compound & system & theory & remark & transition level above valence band of amorphous Si3N4 (+1/0) [eV] & transition level below conduction band of amorphous Si3N4 (+1/0) [eV] & transition level above valence band of amorphous SiO2 (+1/0) [eV] & transition level below conduction band of amorphous SiO2 (+1/0) [eV] \\
\hline
B_i point defect near the SiO$_2$-on-Si$_3$N$_4$ interface & 1.1 Å into the amorphous Si3N4 from interface 2, bonded to 1 N + 2 O at charge +3, bonded to 1 N + 1 O + 1 Si at charge -1 & HSE & one site in one model; a metastable level; includes a wider rearrangement of the stack; this method missed its lab check & 2.87 & 1.58 & 5.20 & 2.27 \\